First-principles data

compound  case  theory  remark  result
interstitial oxygen in amorphous InGaZnO<sub>4</sub> quenched at 3 K/ps  at a site where it rests at charge 0 as a peroxide ion, with O bonded to Ga at 1.89 Å, In at 2.19 Å, and O bonded to Zn at 1.96 Å, In at 2.25 Å, Ga at 2.33 Å  r²SCAN  a learned potential made the glass; not checked against measurements, and a related check on crystals missed; one site in one model  transition level above valence band (0/-2) 0.51 eV
N vacancy at the 180° domain wall on (11-20) in wurtzite AlN  the armchair inversion boundary, charge +3, one defect per 107 Å² of wall, wall moving held flat  HSE06 on r2SCAN+rVV10 geometries  not checked against measurements  barrier for the same area of wall without the defect 2.017 eV
adsorbed layer of O atoms on Si-terminated Mo<sub>5</sub>Si<sub>3</sub>(110)  1.01 nm² cell  RPBE//rev-vdW-DF2  not checked against measurements; the surface itself rearranges  mean formation energy per adsorbate (19.9 per nm², against O2(g)) -2.86 eV
cubic Y<sub>2</sub>O<sub>3</sub>  O–O complex (O<sub>i</sub>–O<sub>i</sub>), charge 0, atom: Y with 8 O at 2.22 to 2.46 Å, 2.2 Å from the defect  HSE06 ΔSCF on r2SCAN geometries  such values missed their lab check, which had only other elements  core-level Y 3d binding-energy shift (relative to the same site in the perfect crystal) 0.14 eV; core-level Y 3d binding-energy shift (relative to the mean over Y's sites in the perfect crystal) 0.12 eV